At the LAK on r2SCAN geometries level, a Ga atom (bonded to 4 O; 3.94 Å from the defect) at an O vacancy (charge +2; the missing O was bonded to 3 Ga; nearest metals Ga at 1.6 Å, Ga at 2.2 Å, Ga at 2.6 Å, Ga at 3.3 Å and Ga at 3.4 Å) in gallium zinc oxide (amorphous, 5 Ga per 1 Zn) (remark: such values missed their lab check; a learned potential made the glass; includes a lasting rearrangement of the glass) shows a ⁷¹Ga quadrupole coupling constant (C_Q) of 12.1 MHz.
At the HSE06 on r2SCAN geometries level, a Ga atom (bonded to 4 O at 1.81 to 1.86 Å) (the higher in coupling of 2 such) in amorphous In-Ga oxide (In:Ga = 1:5) (defect-free, quenched sample 3) (remark: such values missed their lab check; a learned potential made the glass) shows a ⁷¹Ga quadrupole coupling constant (C_Q) of 17.0 MHz.
At the LAK on r2SCAN geometries level, a Ga atom (neighbours O at 1.84, 1.86 and 1.89 Å; H at 1.59 Å; nearest metal Ga at 3.06 Å; 1.59 Å from the defect) at an O vacancy holding one H (charge -1; as H on metal; the missing O was bonded to 1 In and 3 Ga; nearest metals Ga at 1.8 Å, Ga at 2.0 Å, In at 2.5 Å, Ga at 2.5 Å and Ga at 3.1 Å) in amorphous In-Ga-Zn-O (In:Ga:Zn = 1:4:1) (remark: such values missed their lab check; a learned potential made the glass; metals trap two of the electrons, and in HSE06 such forms are almost never as stable as charge +1; the sign means little, as η is near 1) shows a ⁷¹Ga quadrupole coupling constant (C_Q) of 9.0 MHz and a η (EFG) of 0.93.
According to r²SCAN, a Ga atom (bonded to 4 O; to 5 O without the defect; 3.86 Å from the defect) at an O vacancy holding two H (charge +2; as one H on metal and a hydroxyl; the missing O was bonded to 3 Ga; nearest metals Ga at 1.9 Å, Ga at 2.3 Å, Ga at 2.5 Å, Ga at 2.7 Å and Ga at 2.9 Å) in amorphous Ga2O3 (remark: such values missed their lab check; a learned potential made the glass) has a ⁷¹Ga quadrupole coupling constant (C_Q) of 15.9 MHz and a η (EFG) of 0.62.
At the r²SCAN level, a Ga atom (bonded to 4 O; to 5 O without the defect; 2.40 Å from the defect) at an O vacancy (charge 0; the missing O was bonded to 1 In and 2 Ga; nearest metals In at 1.3 Å, Ga at 1.8 Å, Ga at 2.4 Å, In at 3.3 Å and Zn at 3.5 Å) in amorphous In-Ga-Zn-O (In:Ga:Zn = 2:3:1) (remark: such values missed their lab check; a learned potential made the glass) shows a ⁷¹Ga quadrupole coupling constant (C_Q) of 25.0 MHz and a η (EFG) of 0.56.
At the HSE06 on r2SCAN geometries level, a Ga atom (neighbours O at 1.84, 1.85 and 1.88 Å; H at 1.54 Å; nearest metal Zn at 3.11 Å; 1.54 Å from the defect) at interstitial H (charge -1; as H on metal; nearest metals Ga at 1.5 Å, Ga at 2.6 Å, Ga at 2.8 Å, Ga at 3.1 Å and Zn at 3.1 Å) in gallium zinc oxide (amorphous, 2 Ga per 1 Zn) (remark: such values missed their lab check; a learned potential made the glass; usually not the lowest form at this charge; includes a lasting rearrangement of the glass) shows a ⁷¹Ga quadrupole coupling constant (C_Q) of -22.8 MHz and a η (EFG) of 0.20.
According to HSE06 on r2SCAN geometries, a Ga atom (bonded to 5 O at 1.87 to 2.10 Å) in indium gallium oxide (amorphous, 1 In per 2 Ga) (defect-free quenched configuration #7) (remark: such values missed their lab check; a learned potential made the glass) has a ⁷¹Ga quadrupole coupling constant (C_Q) of -21.7 MHz.
According to r²SCAN, a Ga atom (bonded to 5 O at 1.84 to 2.11 Å) in gallium zinc oxide (amorphous, 1 Ga per 5 Zn) (defect-free quenched configuration #3) (remark: such values missed their lab check; a learned potential made the glass) has a ⁷¹Ga quadrupole coupling constant (C_Q) of 8.2 MHz and a η (EFG) of 0.19.